Computed values

HSE06 predicts that La5Ge2Sb (space group Fmmm) has an electronic density of states near the Fermi level (within about 0.4 eV) of 0.978 states/eV per atom.